Computed values

(101) face of α-cristobalite (SiO₂) bearing 4.9 OCH₃ groups per square nanometer, aniline adsorbed, 1.63 nm² of surface per supercell by transition-state theory on rev-vdW-DF2//r²SCAN+rVV10 (remark: not checked against measurements) → Arrhenius Ea for molecular desorption at 250 °C 0.45 eV, log10 of the rate coefficient for molecular desorption in s⁻¹ at 150 °C 11.5, log10 of the rate coefficient for molecular desorption in s⁻¹ at 250 °C 12.5
NH₂/NH-terminated amorphous Si₃N₄ (4.3 NH₂/nm², 4.3 NH/nm²), HfCl4 adsorbed on a full inhibitor layer of butanoic acid (bound by nPrCOOH + NH2* → C4H7O2* + NH3; 4.3 per nm²), less one molecule per cell,, 1.16 nm² of surface per supercell by transition-state theory on HSE06-D3(BJ)//r²SCAN+rVV10 (remark: not checked against measurements; one patch of a glass that a learned potential made; the slab has a lower form; with estimated vibrations) → Arrhenius Ea for molecular desorption at 250 °C 1.63 eV, log10 of the rate coefficient for molecular desorption in s⁻¹ at 150 °C -1.6, log10 of the rate coefficient for molecular desorption in s⁻¹ at 250 °C 2.2, log10 of the rate coefficient for molecular desorption in s⁻¹ at 350 °C 4.7
W (110), bare, tris(cyclopentadienyl)lanthanum adsorbed, 1.13 nm² of surface per supercell by transition-state theory on optB88-vdW//r²SCAN+rVV10 (remark: not checked against measurements; crowded by its periodic images; the adsorbed molecule has a nearly broken bond) → Arrhenius Ea for molecular desorption at 250 °C 2.98 eV, log10 of the rate coefficient for molecular desorption in s⁻¹ at 150 °C -16.0, log10 of the rate coefficient for molecular desorption in s⁻¹ at 250 °C -9.2, log10 of the rate coefficient for molecular desorption in s⁻¹ at 350 °C -4.6, log10 of the rate coefficient for molecular desorption in s⁻¹ at 450 °C -1.3
Ru (0001), bare, RuO4 adsorbed on a full inhibitor layer of hexanethiol (bound by HexSH → C6H13S* + ½ H2; 5.7 per nm²), 1.57 nm² of surface per supercell by transition-state theory on optB88-vdW//r²SCAN+rVV10 (remark: not checked against measurements; each molecule is taken to wait as the bound ion; the adsorbed precursor is ionized, so this holds only at about one per cell; with estimated vibrations) → Arrhenius Ea for molecular desorption at 250 °C 1.00 eV, log10 of the rate coefficient for molecular desorption in s⁻¹ at 150 °C 3.4, log10 of the rate coefficient for molecular desorption in s⁻¹ at 250 °C 5.8, log10 of the rate coefficient for molecular desorption in s⁻¹ at 350 °C 7.3